DFT results

## scandium trialuminide (Al3Sc) (Pm-3m), interstitial Al
RPBE + transition-state theory with r2SCAN vibrations results
remark: the same calculation in r2SCAN missed its lab check on diffusion in compounds; the barrier is too low for transition-state theory; no saddle was resolved above the path's highest minimum; the saddle point is unconfirmed
base-10 logarithm of the defect diffusivity in cm²/s at 300 °C: -4.2

## yttrium monosilicide (YSi) (Cmcm), Y on Si's site paired with one Si vacancy
RPBE + transition-state theory with r2SCAN vibrations results
remark: the same calculation in r2SCAN missed its lab check on diffusion in compounds
log10 of the defect diffusion coefficient along the c axis in cm²/s at 300 °C: -20.8

## Nb vacancy on Al/Nb-terminated D022 Al3Nb(112), ideal, unreconstructed surface
PBEsol + transition-state theory with r2SCAN vibrations results
remark: the same calculation in r2SCAN missed its lab check on pure metals' adatoms; a lower path may exist; uses lower magnetic states in which it wasn't relaxed; an unusually large prefactor, for which the harmonic approximation is untested
lg D_defect (D in cm²/s, 300 °C, along [11-1]): -46.9
log10 of the surface diffusion coefficient for mass transport times layer thickness, δD_s in cm³/s, at 100 °C along [11-1] for the stoichiometric crystal: -84.6
log10 of the surface diffusion coefficient for mass transport times layer thickness, δD_s in cm³/s, at 300 °C along [11-1] for the stoichiometric crystal: -57.5
log10 of the surface diffusion coefficient for mass transport times layer thickness, δD_s in cm³/s, at 400 °C along [11-1] for the stoichiometric crystal: -50.0

## nickel monosilicide (NiSi) (Pnma), Ni vacancy
PBEsol + transition-state theory with r2SCAN vibrations results
remark: the same calculation in r2SCAN missed its lab check on diffusion in compounds; a lower path may exist
log10(D_defect,a / cm² s⁻¹) at 300 °C: -22.0

## ruthenium monosilicide (RuSi) (Pm-3m), Si vacancy
RPBE + transition-state theory with r2SCAN vibrations results
remark: the same calculation in r2SCAN missed its lab check on diffusion in compounds
base-10 logarithm of the defect diffusivity in cm²/s at 300 °C: -16.9

## lanthanum disilicide (LaSi2) (I41/amd), Si vacancy
PBEsol + transition-state theory with r2SCAN vibrations results
remark: the same calculation in r2SCAN missed its lab check on diffusion in compounds
log10 of the defect diffusion coefficient along the c axis in cm²/s at 300 °C: -4.9

## the Al vacancy on Al-terminated D022 Al3Ti(001), ideal cut, lowest-energy termination
PBEsol + transition-state theory with r2SCAN vibrations results
remark: the same calculation in r2SCAN missed its lab check on pure metals' adatoms
lg D_defect (D in cm²/s, 300 °C): -4.4
log10 of the surface diffusion coefficient for mass transport times layer thickness, δD_s in cm³/s, at 100 °C for the stoichiometric crystal: -22.0
log10 of the surface diffusion coefficient for mass transport times layer thickness, δD_s in cm³/s, at 300 °C for the stoichiometric crystal: -17.5
log10 of the surface diffusion coefficient for mass transport times layer thickness, δD_s in cm³/s, at 400 °C for the stoichiometric crystal: -16.2

## pentatitanium trisilicide (Ti5Si3) (P63/mcm), Si vacancy
PBEsol + transition-state theory with r2SCAN vibrations results
remark: the same calculation in r2SCAN missed its lab check on diffusion in compounds; a lower path may exist
log10 of the basal-plane defect diffusion coefficient in cm²/s at 300 °C: -35.3

## V_Si on LuSi(010) (CrB prototype, Lu termination), unreconstructed, termination with the lowest surface energy
PBEsol + transition-state theory with r2SCAN vibrations results
remark: the same calculation in r2SCAN missed its lab check on pure metals' adatoms; uses lower magnetic states in which it wasn't relaxed; this ideal face wouldn't be stable in equilibrium
lg D_defect (D in cm²/s, 300 °C, along [001]): -26.6
log10 of the surface diffusion coefficient for mass transport times layer thickness, δD_s in cm³/s, at 100 °C along [001] for the stoichiometric crystal: -71.5
log10 of the surface diffusion coefficient for mass transport times layer thickness, δD_s in cm³/s, at 300 °C along [001] for the stoichiometric crystal: -49.1
log10 of the surface diffusion coefficient for mass transport times layer thickness, δD_s in cm³/s, at 400 °C along [001] for the stoichiometric crystal: -42.9

## palladium monosilicide (PdSi) (Pnma), interstitial Pd
r2SCAN + transition-state theory with r2SCAN vibrations results
remark: this method missed its lab check on diffusion in compounds
log10(D_defect,a / cm² s⁻¹) at 300 °C: -15.1

## CaSi (Cmcm), interstitial Ca
RPBE + transition-state theory with r2SCAN vibrations results
remark: the same calculation in r2SCAN missed its lab check on diffusion in compounds
log10 of the defect diffusion coefficient along the c axis in cm²/s at 300 °C: -10.6

## the Ru adatom on Al-terminated CsCl-type RuAl(111), ideal cut, lowest-energy termination
PBEsol + transition-state theory with r2SCAN vibrations results
remark: the same calculation in r2SCAN missed its lab check on pure metals' adatoms; this ideal face wouldn't be stable in equilibrium; uses lower magnetic states in which it wasn't relaxed
lg D_defect (D in cm²/s, 300 °C): -13.5
log10 of the surface diffusion coefficient for mass transport times layer thickness, δD_s in cm³/s, at 100 °C for the stoichiometric crystal: -33.2
log10 of the surface diffusion coefficient for mass transport times layer thickness, δD_s in cm³/s, at 300 °C for the stoichiometric crystal: -25.7
log10 of the surface diffusion coefficient for mass transport times layer thickness, δD_s in cm³/s, at 400 °C for the stoichiometric crystal: -23.6

## Zr monovacancy on the mixed Al–Zr termination of L1_2-type Al3Zr(100), unreconstructed, termination with the lowest surface energy
r2SCAN + transition-state theory with r2SCAN vibrations results
remark: this method missed its lab check on pure metals' adatoms; may include the magnetism of the slab's underside; uses lower magnetic states in which it wasn't relaxed; an unusually large prefactor, for which the harmonic approximation is untested
lg D_defect (D in cm²/s, 300 °C): -26.0
log10 of the surface diffusion coefficient for mass transport times layer thickness, δD_s in cm³/s, at 100 °C for the stoichiometric crystal: -56.5
log10 of the surface diffusion coefficient for mass transport times layer thickness, δD_s in cm³/s, at 300 °C for the stoichiometric crystal: -39.1
log10 of the surface diffusion coefficient for mass transport times layer thickness, δD_s in cm³/s, at 400 °C for the stoichiometric crystal: -34.2

## trinickel silicide (Ni3Si) (Pm-3m), Si on Ni's site paired with one Ni vacancy
PBEsol + transition-state theory with r2SCAN vibrations results
remark: the same calculation in r2SCAN missed its lab check on diffusion in compounds
base-10 logarithm of the defect diffusivity in cm²/s at 300 °C: -11.6

## niobium disilicide (NbSi2) (P6222), Nb on Si's site paired with one Si vacancy
r2SCAN + transition-state theory with r2SCAN vibrations results
remark: this method missed its lab check on diffusion in compounds
log10 of the defect diffusion coefficient along the c axis in cm²/s at 300 °C: -16.8

## Rh2Si (Pnma), interstitial Rh
RPBE + transition-state theory with r2SCAN vibrations results
remark: the same calculation in r2SCAN missed its lab check on diffusion in compounds
log10(D_defect,a / cm² s⁻¹) at 300 °C: -6.4

## the Rh adatom on Si-terminated MnP-type RhSi(001), ideal cut, lowest-energy termination
r2SCAN + transition-state theory with r2SCAN vibrations results
remark: this method missed its lab check on pure metals' adatoms; its lowest form is Si vacancy plus Si adatom plus Rh adatom; a lower path may exist; may depend on the cell's size; this ideal face wouldn't be stable in equilibrium
decimal logarithm of the defect diffusivity in cm²/s for surface migration across [010] at 300 °C: -17.8
log10 of the surface-layer thickness–diffusivity product for mass transport (δD, cm^3 s^-1), 100 °C, across [010], at exact stoichiometry: -39.0
log10 of the surface-layer thickness–diffusivity product for mass transport (δD, cm^3 s^-1), 300 °C, across [010], at exact stoichiometry: -29.0
log10 of the surface-layer thickness–diffusivity product for mass transport (δD, cm^3 s^-1), 400 °C, across [010], at exact stoichiometry: -26.2

## the Ti vacancy on Si/Ti-terminated FeB-type TiSi(001), ideal cut, lowest-energy termination
PBEsol + transition-state theory with r2SCAN vibrations results
remark: the same calculation in r2SCAN missed its lab check on pure metals' adatoms; this ideal face wouldn't be stable in equilibrium
lg D_defect (D in cm²/s, 300 °C, along [010]): -17.1
log10 of the surface diffusion coefficient for mass transport times layer thickness, δD_s in cm³/s, at 100 °C along [010] for the stoichiometric crystal: -44.0
log10 of the surface diffusion coefficient for mass transport times layer thickness, δD_s in cm³/s, at 300 °C along [010] for the stoichiometric crystal: -31.7
log10 of the surface diffusion coefficient for mass transport times layer thickness, δD_s in cm³/s, at 400 °C along [010] for the stoichiometric crystal: -28.2

## Al3Y (P63/mmc), Al-Y divacancy
PBEsol + transition-state theory with r2SCAN vibrations results
remark: the same calculation in r2SCAN missed its lab check on diffusion in compounds; a lower path may exist
log10 of the basal-plane defect diffusion coefficient in cm²/s at 300 °C: -21.5

## Al8Mo3 (C2/m), Al-Mo divacancy, cell_angle_beta 101
r2SCAN + transition-state theory with r2SCAN vibrations results
remark: this method missed its lab check on diffusion in compounds; a lower path may exist; uses lower magnetic states in which it wasn't relaxed
lg D of the migrating defect in the [010] direction (b axis), D in cm² s⁻¹, 300 °C: -29.6

## CuAl (C2/m), Al on Cu's site paired with one Cu vacancy, cell with β = 125°
PBEsol + transition-state theory with r2SCAN vibrations results
remark: the same calculation in r2SCAN missed its lab check on diffusion in compounds; a lower path may exist
lg D of the migrating defect in the [010] direction (b axis), D in cm² s⁻¹, 300 °C: -14.3

## Pd2Al3 (P-3m1), Pd vacancy
RPBE + transition-state theory with r2SCAN vibrations results
remark: the same calculation in r2SCAN missed its lab check on diffusion in compounds; a lower path may exist
log10 of the defect diffusion coefficient along the c axis in cm²/s at 300 °C: -18.9

## aluminum adatom on a (211)-oriented, Al/Ni-terminated surface of CsCl-structure NiAl, ideal, unreconstructed surface
r2SCAN + transition-state theory with r2SCAN vibrations results
remark: this method missed its lab check on pure metals' adatoms
lg D_defect (D in cm²/s, 300 °C, along [01-1]): -13.4
log10 of the surface diffusion coefficient for mass transport times layer thickness, δD_s in cm³/s, at 100 °C along [01-1] for the stoichiometric crystal: -30.7
log10 of the surface diffusion coefficient for mass transport times layer thickness, δD_s in cm³/s, at 300 °C along [01-1] for the stoichiometric crystal: -23.2
log10 of the surface diffusion coefficient for mass transport times layer thickness, δD_s in cm³/s, at 400 °C along [01-1] for the stoichiometric crystal: -21.1

## Zr vacancy on the Al/Zr-terminated (001) surface of CrB-type ZrAl, ideal, unreconstructed surface
RPBE + transition-state theory with r2SCAN vibrations results
remark: the same calculation in r2SCAN missed its lab check on pure metals' adatoms; its lowest form is Al vacancy plus Al on Zr's site; uses lower magnetic states in which it wasn't relaxed; this ideal face wouldn't be stable in equilibrium
lg D_defect (D in cm²/s, 300 °C, along [100]): -17.5
log10 of the surface diffusion coefficient for mass transport times layer thickness, δD_s in cm³/s, at 100 °C along [100] for the stoichiometric crystal: -43.5
log10 of the surface diffusion coefficient for mass transport times layer thickness, δD_s in cm³/s, at 300 °C along [100] for the stoichiometric crystal: -31.4
log10 of the surface diffusion coefficient for mass transport times layer thickness, δD_s in cm³/s, at 400 °C along [100] for the stoichiometric crystal: -28.0

## Al2Lu (Fd-3m), Lu vacancy
r2SCAN + transition-state theory with r2SCAN vibrations results
remark: this method missed its lab check on diffusion in compounds
base-10 logarithm of the defect diffusivity in cm²/s at 300 °C: -10.6

## Cu adatom on Al/Cu-terminated D513 Cu2Al3(10-10), unreconstructed, termination with the lowest surface energy
PBEsol + transition-state theory with r2SCAN vibrations results
remark: the same calculation in r2SCAN missed its lab check on pure metals' adatoms; its lowest form is Cu on Al's site plus Al adatom; a lower form of the defect may exist; this ideal face wouldn't be stable in equilibrium
decimal logarithm of the defect diffusivity in cm²/s for surface migration across [010] at 300 °C: -10.0
log10 of the surface-layer thickness–diffusivity product for mass transport (δD, cm^3 s^-1), 100 °C, across [010], at exact stoichiometry: -26.0
log10 of the surface-layer thickness–diffusivity product for mass transport (δD, cm^3 s^-1), 300 °C, across [010], at exact stoichiometry: -20.5
log10 of the surface-layer thickness–diffusivity product for mass transport (δD, cm^3 s^-1), 400 °C, across [010], at exact stoichiometry: -18.9

## tantalum trialuminide (Al3Ta) (I4/mmm), Al vacancy, D0_22 structure
RPBE + transition-state theory with r2SCAN vibrations results
remark: the same calculation in r2SCAN missed its lab check on diffusion in compounds
log10 of the basal-plane defect diffusion coefficient in cm²/s at 300 °C: -10.4

## the Au vacancy on Al/Au-terminated P21/m AuAl(10-1), ideal cut, lowest-energy termination, cell with β = 92°
r2SCAN + transition-state theory with r2SCAN vibrations results
remark: this method missed its lab check on pure metals' adatoms; a lower path may exist; this ideal face wouldn't be stable in equilibrium
decimal logarithm of the defect diffusivity in cm²/s for surface migration across [010] at 300 °C: -10.1
log10 of the surface-layer thickness–diffusivity product for mass transport (δD, cm^3 s^-1), 100 °C, across [010], at exact stoichiometry: -30.9
log10 of the surface-layer thickness–diffusivity product for mass transport (δD, cm^3 s^-1), 300 °C, across [010], at exact stoichiometry: -23.3
log10 of the surface-layer thickness–diffusivity product for mass transport (δD, cm^3 s^-1), 400 °C, across [010], at exact stoichiometry: -21.2

## Al vacancy on the Al/Ru-terminated (110) surface of Os2Al3-type Ru2Al3, ideal, unreconstructed surface
r2SCAN + transition-state theory with r2SCAN vibrations results
remark: this method missed its lab check on pure metals' adatoms; its lowest form is Ru vacancy plus Ru on Al's site; this ideal face wouldn't be stable in equilibrium; uses lower magnetic states in which it wasn't relaxed
decimal logarithm of the defect diffusivity in cm²/s for surface migration across [-110] at 300 °C: -15.3
log10 of the surface-layer thickness–diffusivity product for mass transport (δD, cm^3 s^-1), 100 °C, across [-110], at exact stoichiometry: -54.0
log10 of the surface-layer thickness–diffusivity product for mass transport (δD, cm^3 s^-1), 300 °C, across [-110], at exact stoichiometry: -38.1
log10 of the surface-layer thickness–diffusivity product for mass transport (δD, cm^3 s^-1), 400 °C, across [-110], at exact stoichiometry: -33.7

## isolated Ca adatom on R-3m-phase CaSi2(0001) with Si surface termination, unreconstructed, termination with the lowest surface energy
r2SCAN + transition-state theory with r2SCAN vibrations results
remark: this method missed its lab check on pure metals' adatoms; this ideal face wouldn't be stable in equilibrium
lg D_defect (D in cm²/s, 300 °C): -6.1

## Os2Al3 (I4/mmm), Al on Os's site paired with one Os vacancy
r2SCAN + transition-state theory with r2SCAN vibrations results
remark: this method missed its lab check on diffusion in compounds; a lower path may exist; uses lower magnetic states in which it wasn't relaxed
log10 of the defect diffusion coefficient along the c axis in cm²/s at 300 °C: -28.8

## Pd adatom on the Fe2P-type Pd2Si(10-11) surface with Pd termination, unreconstructed, termination with the lowest surface energy
r2SCAN + transition-state theory with r2SCAN vibrations results
remark: this method missed its lab check on pure metals' adatoms; the vibrations may not be converged with the k-points; the crystal distorts easily, so it may depend on the cell; may be far off, as the crystal is nearly unstable; the path runs obliquely to this direction
decimal logarithm of the defect diffusivity in cm²/s for surface migration across [010] at 300 °C: -11.2
log10 of the surface-layer thickness–diffusivity product for mass transport (δD, cm^3 s^-1), 100 °C, across [010], at exact stoichiometry: -25.3
log10 of the surface-layer thickness–diffusivity product for mass transport (δD, cm^3 s^-1), 300 °C, across [010], at exact stoichiometry: -19.9
log10 of the surface-layer thickness–diffusivity product for mass transport (δD, cm^3 s^-1), 400 °C, across [010], at exact stoichiometry: -18.3